| compound | system | theory | remark | result |
|---|---|---|---|---|
| Lu-doped m-Hf₀.₅Zr₀.₅O₂ (P21/c), 18.8 cat% Lu, with 4.69% compensating O vacancies | σ = 0, single SQS configuration, Hf₁₃Zr₁₃Lu₆O₆₁ | HSE06 | not checked against measurements; the monoclinic phase is strongly distorted | calculated bandgap (counting any defect levels) 5.28 eV |
| ZrO₂ (T phase, P42/nmc symmetry) | film constrained in plane to the (011) net of the polar phase, biaxially strained by 0%, in its own energetically favored orientation | r2SCAN | not checked against measurements | calculated bandgap 4.66 eV |
| Ruddlesden-Popper Sr2TiO4 | (001) film clamped to the lattice of LaNiO3, space group I4/mmm | LDA | not checked against measurements | calculated bandgap 2.12 eV |
| polar o-ZrO₂ co-doped with cation-site La (3.12%) and anion-site F (1.56%) | σ = 0, single SQS configuration, Zr₃₁LaO₆₃F | HSE06 on r2SCAN+rVV10 geometries | not checked against measurements | calculated bandgap (counting any defect levels) 5.51 eV |
| wurtzite CuI, 180° domain wall, (314̄0) wall plane | IDB* inversion domain boundary, kinks every 3½ unit cells, wall step by motion of these kinks, biaxial strain of +3% normal to the c axis | r2SCAN+rVV10 | not checked against measurements; small changes of the gap are unreliable | calculated bandgap (of a single domain, on the supercell's k-mesh) 1.65 eV; calculated bandgap (with the walls, on the supercell's k-mesh) 1.64 eV; VBM position relative to the single-domain VBM -0.03 eV; CBM shift with respect to the single domain -0.05 eV |
| perovskite SrTiO₃ with 3 Sr replaced by Ca in a supercell of 8 formula units | one quasi-random cell, stress-free, space group Pm | HSE06 on r2SCAN+rVV10 geometries | not checked against measurements | calculated bandgap 3.73 eV |
| perovskite CaTiO3 with 3 Zr for Ti in 8 formula units | one quasi-random cell, stress-free, space group P1 | DD-PBE0 on r2SCAN+rVV10 geometries | not checked against measurements | calculated bandgap 4.32 eV |
| charge-compensated Ba-doped tetragonal HfO₂ (P42/nmc) with Ba on 3.12% of cation sites and vacancies on 1.56% of O sites | in-plane lattice fixed to the polar phase's (111) plane at +1% biaxial strain, most stable orientation of this phase, one Hf₃₁BaO₆₃ special quasirandom structure | r2SCAN+rVV10 | not checked against measurements; the tetragonal cell is distorted, and is tetragonal only on average | calculated bandgap (counting any defect levels) 4.73 eV |
| P21/c monoclinic phase of ZrO₂ with Ge dopants occupying 6.25% of cation sites | in-plane lattice fixed to the polar phase's (001) plane at 0% biaxial strain, most stable orientation of this phase, one Zr₃₀Ge₂O₆₄ special quasirandom structure | HSE06 on r2SCAN+rVV10 geometries | not checked against measurements | calculated bandgap (counting any defect levels) 4.96 eV |
| HfO₂ (polar orthorhombic Pca2₁) doped with Mg on 3.12% of the cation sublattice and charge-balanced by vacancies on 1.56% of O sites | film orientation (111), biaxial strain +1%, one Hf₃₁MgO₆₃ SQS, switching path: uniform, via Pbcm, oxygen through the cation planes | HSE06 on r2SCAN+rVV10 geometries | - | calculated bandgap (at the transition state) 5.10 eV |
| (La + W)-doped rutile TiO₂ (8-f.u. cell, Ti sites substituted with 2 La and 1 W) | most stable configuration found, fully relaxed cell, P1 symmetry | DD-PBE0 on r2SCAN+rVV10 geometries | not checked against measurements; the rutile cell is partly reconstructed | calculated bandgap 4.55 eV |
| layered hexagonal (held flat) AlN with Zn on 25% of the cation sites and Si on 25% of the cation sites | stress-free, one quasi-random Al24Zn12Si12N48 cell | r2SCAN+rVV10 | the same calculation in HSE06 missed its lab check | calculated bandgap (counting any defect levels) 2.13 eV |